Simulation summary

gaseous GaMe2(OSiMe3), name: dimethyl(trimethylsiloxo)gallium; PBE0-D3(BJ)//ωB97X-D3(BJ) (remark: not checked against measurements); ionization energy without geometry relaxation: 9.05 eV; adiabatic ionization potential: 8.52 eV; adiabatic EA: 0.19 eV; E(neutral) − E(anion) at the anion's equilibrium geometry: 1.21 eV
gaseous SO2(OH), name: hydroxodioxosulfur; PBE0-D3(BJ)//ωB97X-D3(BJ) (remark: not checked against measurements); ionization energy without geometry relaxation: 10.97 eV; adiabatic ionization potential: 9.64 eV; vertical EA: 2.19 eV; adiabatic EA: 3.06 eV; E(neutral) − E(anion) at the anion's equilibrium geometry: 3.71 eV
gaseous CoCl2(py), name: dichloro(pyridine)cobalt; ωB97M-V//ωB97X-D3(BJ) (remark: not checked against measurements; an electronic state is unsure); ionization energy without geometry relaxation: 9.31 eV
gaseous Nb(SH), name: (sulfanyl)niobium; PBE0-D3(BJ)//ωB97X-D3(BJ) (remark: not checked against measurements); ionization energy without geometry relaxation: 7.08 eV; adiabatic ionization potential: 7.06 eV; vertical EA: 0.71 eV
gaseous HfH2, name: hafnium dihydride; ωB97M-V//ωB97X-D3(BJ) (remark: not checked against measurements; spin-contaminated); ionization energy without geometry relaxation: 7.31 eV; adiabatic ionization potential: 7.07 eV; vertical EA: 0.43 eV; adiabatic EA: 0.54 eV; E(neutral) − E(anion) at the anion's equilibrium geometry: 0.63 eV
gaseous AlMe2(acac), name: (acetylacetonato)dimethylaluminium; ωB97M-V//ωB97X-D3(BJ) (remark: not checked against measurements); ionization energy without geometry relaxation: 8.69 eV; adiabatic ionization potential: 8.05 eV; vertical EA: 0.23 eV; adiabatic EA: 0.65 eV; E(neutral) − E(anion) at the anion's equilibrium geometry: 0.96 eV
gaseous SiI3, name: triiodosilyl radical; CCSD(T)//ωB97X-D3(BJ) (remark: not checked against measurements); ionization energy without geometry relaxation: 7.91 eV; vertical EA: 2.33 eV; adiabatic EA: 3.25 eV; E(neutral) − E(anion) at the anion's equilibrium geometry: 3.67 eV
gaseous MoMe(CO)2, name: dicarbonyl(methyl)molybdenum; PBE0-D3(BJ)//ωB97X-D3(BJ) (remark: not checked against measurements); ionization energy without geometry relaxation: 7.48 eV; adiabatic ionization potential: 7.20 eV; vertical EA: 1.21 eV
gaseous ZnCl(Me-amd), name: chloro(N,N'-dimethylacetamidinato)zinc; r2SCAN-D4//ωB97X-D3(BJ) (remark: not checked against measurements); ionization energy without geometry relaxation: 7.83 eV; adiabatic ionization potential: 7.63 eV; adiabatic EA: 0.24 eV; E(neutral) − E(anion) at the anion's equilibrium geometry: 1.41 eV
gaseous GeCl3(NCO), name: trichloro(isocyanato)germane; B2GP-PLYP-D3(BJ)//ωB97X-D3(BJ) (remark: not checked against measurements); ionization energy without geometry relaxation: 11.71 eV; adiabatic ionization potential: 11.12 eV; vertical EA: 0.46 eV; adiabatic EA: 1.88 eV; E(neutral) − E(anion) at the anion's equilibrium geometry: 3.62 eV
gaseous Mo(C2H4)(CO), name: carbonyl(ethylene)molybdenum; PBE0-D3(BJ)//ωB97X-D3(BJ) (remark: not checked against measurements; a ground state's spin is unsure); ionization energy without geometry relaxation: 7.14 eV; adiabatic ionization potential: 6.62 eV; vertical EA: 0.61 eV; adiabatic EA: 0.77 eV; E(neutral) − E(anion) at the anion's equilibrium geometry: 1.08 eV
gaseous Si(NHMe), name: (methylamido)silicon; CCSD(T)//ωB97X-D3(BJ) (remark: not checked against measurements); ionization energy without geometry relaxation: 6.69 eV; adiabatic ionization potential: 6.63 eV